Calculated properties

reaction Rh(acac)(cod)* + O* → Rh(cyclo[CCH2CH2CHCHCH2CH2CH])(acac)* + OH* on Rh(211) precovered with 7.9 O per nm², 1.78 nm² cell, acac: acetylacetonate, cod: 1,5-cyclooctadiene by r2SCAN+rVV10//rev-vdW-DF2 (remark: the same calculation in rev-vdW-DF2 missed its lab check on clean surfaces' barriers; the surface itself rearranges; the layer rearranges into a higher form than its reference, and a lower one may exist; the barrier may be too high, as the path starts above the reactants' lowest state; the slab's lower magnetic state isn't used) => ΔE‡ from the separately adsorbed reactants 2.07 eV
reaction Mo(C6H6)2* + O* → Mo(C6H6)* + cyclo[CH(O)CHCHCHCHCH]* on Mo(321) by RPBE//rev-vdW-DF2 (remark: an adsorbate's ring lies on the surface, and has nearly left its metal; the barrier may be far too high, as the path may not begin at the reactant's lowest pose; only an estimate, as no saddle converged) => ΔE‡ from the separately adsorbed reactants 2.86 eV